Calculated properties

ordered Hf₀.₂₅Zr₀.₅Ti₀.₂₅N (P-6m2, No. 187) | vdW-DF3-opt2 | mean atomic volume 11 A^3/atom